DFT results

crystal	space group	case	method	result
tetragonal CuIn2PS2	I-4m2	-	a calculation of effective masses (r2SCAN on HSE06's structure, without spin-orbit coupling)	energy of the lowest opposite-spin conduction state above the conduction band minimum 0.00 eV; energy separation to the next conduction band at the CBM 1.88 eV; minimum splitting between the top two valence bands near the VBM 0.00 eV; smallest principal effective mass of holes 0.95 mₑ; highest hole effective mass in any crystal direction 1.33 mₑ; energy separation between the VBM and the opposite-spin valence band edge 0.00 eV
monoclinic BiGaIn2S6	P21/m	-	r2SCAN+rVV10	atomic volume 23.3 Å^3/atom
cubic Mg3NiO4	Pm-3m	-	r2SCANh	largest site-resolved magnetic moment 1.64 μB; Js 0.00 T; energy gain of the FM state over the most stable alternative spin configuration -154 meV per magnetic atom
orthorhombic CuPt2	Pnma	-	r2SCAN	modulus of rigidity 77 GPa; elastic modulus 208 GPa
tetragonal SiZnZr4	P4/mcc	(1 0 2) surface plane	r2SCAN	specific surface energy 2.01 J/m2
rhombohedral Al4As4CdS	R3m	-	r2SCAN	atomic volume 23.3 Å^3/atom
rhombohedral MgO3Zr	R-3	-	r2SCAN	r2SCAN electronic dielectric constant 3.86
rhombohedral InScTe3	R3m	(0001) surface plane	r2SCAN	specific surface energy 0.08 J/m2
tetragonal Ga2GeTe	I-42d	(1 1 0) surface plane	r2SCAN	specific surface energy 0.59 J/m2
PdPtTe3	R-3m	(0001) surface	r2SCAN+rVV10	specific surface energy 0.33 J/m2
monoclinic B2La3N3	P2/m	(1 1 -1) surface plane	r2SCAN	specific surface energy 0.89 J/m2
monoclinic As3Cd2Ge2P	C2	Te replacing Ge	the study of a defect in HSE06 (with r2SCAN+rVV10's lattice and size correction)	HSE06 donor ionization energy 0.14 eV; min(ET − EV, EC − ET) for the deepest defect level in HSE06 0.35 eV